DFT results

crystal, space group, method, enthalpy of formation [eV atom⁻¹], experimental value
Ba-Rh-Al compound BaRh2Al3, "Cmcm, #63", r²SCAN, -0.80, -
CaLa2Pd4Ga2, C2/m, r²SCAN, -0.81, -
BaRh, Pnma, r²SCAN, -0.22, -
strontium copper cadmium arsenide Sr3Cu2Cd2As4, "P-3m1, #164", r²SCAN, -0.86, -
Ta-Pd compound Ta2Pd, "P4/nmm, #129", r²SCAN, -0.27, -
manganese nitride Mn8N, "P4_2/mnm, #136", r²SCAN, -0.16, -
Nb-Rh-Pd compound Nb2RhPd6, "C2/m, #12", r²SCAN, -0.38, -
potassium barium protactinium selenide KBa2PaSe5, "Immm, #71", r²SCAN+rVV10, -1.90, -
AsH9N2O4, "P2_1/c, #14", r²SCAN+rVV10, -0.85, formation enthalpy = -280.24 kcal/mol (298 K)
GdHI, R-3m, r²SCAN+rVV10, -1.17, -
lead lutetium telluride PbLu2Te4, "P2/m, #10", r²SCAN+rVV10, -1.21, -
sodium lithium bismuth sulfide NaLi2Bi3S6, "C2/m, #12", r²SCAN, -0.85, -
CmRhIr, "Imma, #74", r²SCAN, -0.74, -
Br2ClRbTl, "I4/mcm, #140", r²SCAN+rVV10, -1.31, -
Nb-Rh-Ga compound NbRh4Ga3, "Pmma, #51", r²SCAN, -0.66, -
La-Rh compound La5Rh2, "C2/c, #15", r²SCAN, -0.54, -
Sr-Pd-Ga-Sn compound Sr2Pd4Ga3Sn, "P-4m2, #115", r²SCAN, -0.74, -
Ti-Ni-Rh-Zn compound TiNiRh4Zn2, "P4/mmm, #123", r²SCAN, -0.54, -
cesium indium oxide Cs8In2O7, "P2_1/c, #14", r²SCAN+rVV10, -1.54, -
La-Mg-Ga compound La2Mg6Ga3, "P-62m, #189", r²SCAN, -0.32, -
Pr-Pt-Al compound PrPtAl, "Pnma, #62", r²SCAN, -1.11, -
Pd8SSi2, "C2/m, #12", r²SCAN, -0.48, -
bismuth antimonide Bi9Sb, "Cm, #8", r²SCAN+rVV10, 0.00, -
C7H9N3S, P21/c, r²SCAN+rVV10, -0.03, -
Ta-W-Mo compound TaWMo2, "Fm-3m, #225", r²SCAN, -0.14, -
Ta6MoPt, I4/mmm, r²SCAN, -0.27, -
thallium silver manganese oxide Tl2Ag2MnO6, "C2/m, #12", r²SCAN, -0.89, -
Sr2CmSbO6, "P2_1/c, #14", r²SCAN, -2.82, -
lanthanum ytterbium niobium oxide La2YbNbO6, "P2_1/c, #14", r²SCAN, -3.38, -
Lu-Sc-In compound LuScIn, "P6_3/mmc, #194", r²SCAN, -0.45, -
barium tantalum vanadium oxide Ba4Ta3VO12, "Im-3m, #229", r²SCAN+U, -3.26, -
RbZnBrCl2, P21/m, r²SCAN+rVV10, -1.67, -